Computed values

Compound; Symmetry; measured; Functional; Remark; Formation energy from the elements [eV atom⁻¹]
AsTeU; No. 139; -; hybrid DFT (HSE06); doubtful; -1.21
BGa₃N₈Y₄; No. 156; -; PET-OMat-S (machine-learned potential); -; -0.76
La₃N₃Ni; No. 123; -; vdW-DF-C09; -; -1.50
Te₃Zr; No. 129; -; SG4; -; -0.45
GeS₂Sn₄Te₃; No. 139; -; DFT (r2SCAN); -; -0.19
Au₄Pd; No. 71; -; r2SCAN+SOC; doubtful: it includes the strain energy of another functional's geometry; -0.07
Ca₃Ir₂Sr₂; No. 12; -; PET-OMat-S (machine-learned potential); -; -0.24
CGe₃Pb₄; No. 156; -; SevenNet-l3i5 (machine-learned potential); doubtful: it relaxed to a cell whose proportions differ from the given one's by over 8%; 0.56
GeMn₂V; No. 123; -; TM; -; -0.34
AgAlMg₂Te₄; No. 121; -; vdW-DF3-opt2; -; -0.59
Al₂Ni₄ScZr; No. 187; -; hybrid DFT (HSE06); -; -0.64
Li₂MgS₄Sn; No. 82; -; DFT (PBEsol); -; -1.06
ZrWS3Se; Pm; -; r2SCAN+rVV10; -; -1.09
InYTe2; Cccm; -; DFT (PBEsol); -; -0.79
Cr₃Hf₄; No. 139; -; DFT (PBEsol); -; 0.18
Bi₄GeSe₈Sn; No. 160; -; r2SCAN-L; -; -0.31
CaF₆Os; No. 166; -; DFT (PBEsol); -; -2.38
Al₄Fe₇Sn; No. 164; -; hybrid DFT (HSE06); doubtful; -0.06
LuMg₃Te₄; No. 65; -; hybrid DFT (HSE06); doubtful: it includes the strain energy of another functional's geometry; -1.02
Ga₂Mg₄N; No. 141; -; PET-MAD-S 1.6 (machine-learned potential); -; -0.44
Te₂W; No. 187; Te2W (Pmn21): formation enthalpy = -38 kJ/mol, or -0.131 eV/atom (single crystal, 298.15 K, fluorine combustion calorimetry); DFT (PBEsol); doubtful: it includes the strain energy of another functional's geometry; -0.09
O₄PRb₂Tl; No. 44; -; MACE-MPA-0 (machine-learned potential); -; -2.07
HfS₆SnW; No. 148; -; rev-vdW-DF2; -; -0.87
CeBiO2Te; P21/m; -; MACE-MPA-0 (machine-learned potential); -; -2.00